DFT results

Formula	Symmetry	Functional	E_mix (ref. TiBiRu2O6 and TiBiAl2O6, both R3) [meV per atom]
TiBiAlRuO6	#146	PBE	-49.22